Calculated properties

Compound, Symmetry, System, Method, Remark, Result, observed
Ag3Te2, P-421m, -, DFT (PBEsol), -, volume 25.0 Å³/atom, -
La5P4Sb, C2/m, "(100) surface, 6.2 Å film", DFT (PBEsol), -, density of states within about 0.2 eV of the Fermi level 0.651 states/eV per atom, -
Pd3In, Pm-3m, "substitutional Rh impurity at the Pd site, site fraction 1/24", r²SCAN+SOC, -, substitution energy 0.72 eV, -
CoPtNi2Al4, P4mm, "(110) surface plane, d_slab = 6.1 Å", hybrid DFT (HSE06), -, density of states within about 0.2 eV of the Fermi level 0.284 states/eV per atom; spin polarisation near the Fermi level 8.40 %; largest spin moment on one atom 1.658 μB, -
MnP-type platinum monosilicide, -, -, DFT (r2SCAN), -, density of states within about 0.2 eV of the Fermi level 0.213 states/eV per atom, -
LiFeTi2O6, R3, "substitutional Zn impurity at the Li site, site fraction 1/4", DFT (r2SCAN), not the ground state, net spin moment of the cell 19 μB; largest spin moment on one atom 3.996 μB, -
Mg2AuIn, P4/mmm, "substitutional Ca impurity at the Mg site, site fraction 1/16", optB88-vdW, -, density of states within about 0.4 eV of the Fermi level 0.348 states/eV per atom, -
WTi2VC4, C2/m, "(010) surface plane, d_slab = 4.5 Å", DFT (r2SCAN), -, work function 4.27 eV, -
Sc4VFe3O12, P-1, -, GAM, -, net magnetic moment 0.75 μB/atom, -
CsRbPdSe2, Imm2, "(010) surface plane, d_slab = 7.6 Å", DFT (r2SCAN), -, surface energy 0.39 J/m2, -
Ag4CuIn3, P3m1, -, DFT (PBEsol), -, density of states within about 0.2 eV of the Fermi level 0.309 states/eV per atom, -
NbRhP, Pnma, -, PET-MAD-S 1.6 (machine-learned potential), -, bulk modulus 205 GPa, -
Ca2RuH6, Fm-3m, "(111) surface plane, d_slab = 4.1 Å", r²SCAN+D3(BJ)-ATM, -, ionization energy 3.89 eV, -
MgZn2S2Se, Imm2, -, SOGGA, -, hole mass (harmonic mean over directions) 0.441 m_e; shear modulus (Hill average) 23.88 GPa; Young's modulus (Hill average) 64.13 GPa; Poisson's ratio (Hill average) 0.343; longitudinal speed of sound in a polycrystal 5.060 km/s, -
Ga8PAs7, P2, "In substituting for Ga (site 3 of 4), 1 in 16", DFT (r2SCAN), -, substitution energy 0.30 eV, -
Cd2CuP2O8, P-1, "(001) surface, 13.0 Å film", DFT (r2SCAN), -, largest spin moment on one atom 0.698 μB, -
Hf5C4N, Immm, "(010) surface plane, d_slab = 4.6 Å", optB88-vdW, -, calculated band gap 0.00 eV, -
Ga3B2NP4, R3m, "(11-20) surface, 6.9 Å film", optPBE-vdW, -, electron affinity 4.51 eV, -
MgZrPtPd, F-43m, -, rMS-RPBEl, doubtful: it includes the strain energy of another functional's geometry, formation energy -0.88 eV/atom, -
La3IrAu, Cmcm, "(100) surface, 8.3 Å film", DFT (r2SCAN), -, mean distance to the nearest neighbour 2.822 Å; distance between the film's outermost nuclei 6.212 Å; shortest distance between two atoms 2.720 Å, -
SiO2, Cmc21, "H substituting for O (site 2 of 5), 1 in 16", DFT (PBEsol), -, calculated widest gap near the Fermi level 3.572 eV; calculated gap between filled and empty levels 0.877 eV, "undoped SiO2 (α-quartz, P3121): band gap 8.9 eV"
Co2AgCu2Al5, Cm, -, DFT (r2SCAN), -, density of states within about 0.2 eV of the Fermi level 0.357 states/eV per atom, -
Rb2Cd5As4, Cmcm, "substitutional Ag impurity at the Cd site (site 3 of 3), site fraction 1/20", DFT (r2SCAN), -, substitution energy 0.93 eV, -
Zr2Pd2Au, Cmcm, -, DFT (PBEsol), -, density of states within about 0.2 eV of the Fermi level 0.671 states/eV per atom; shear modulus (Hill average) 50.70 GPa; Young's modulus (Hill average) 137.2 GPa; Poisson's ratio (Hill average) 0.353; longitudinal speed of sound in a polycrystal 4.500 km/s; transverse speed of sound in a polycrystal 2.144 km/s, -
potassium azide (KN3), R-3m, "(11-20) surface plane, d_slab = 10.3 Å", LAK, -, ionization energy 4.98 eV, -
MgZrPdAg, F-43m, -, EAM (force field), -, longitudinal speed of sound in a polycrystal 4.681 km/s; transverse speed of sound in a polycrystal 2.006 km/s; elastic Debye temperature 253.9 K, -
Lu4Te2SeS, P2/m, -, DFT (PBEsol), -, formation energy -1.48 eV/atom, -
BeCN2, I-4m2, -, DFT (PBEsol), -, calculated band gap 3.53 eV, -
CaCu9Cd2, -, "(100) film, about 8 Å thick, with Hg for the outermost Cd", DFT (r2SCAN), -, density of states within about 0.2 eV of the Fermi level 0.367 states/eV per atom, -
WRu3, I4/mmm, -, DFT (PBEsol), -, elastic Debye temperature 493.8 K, -
SrCo2Ga3, Cmcm, "neutral Sr vacancy defect, 24-atom supercell", DFT (r2SCAN), -, density of states within about 0.4 eV of the Fermi level 0.669 states/eV per atom, -
GaAl2BAs4, R3m, -, optB88-vdW, -, calculated widest gap near the Fermi level 0.341 eV; calculated gap between filled and empty levels 0.341 eV, -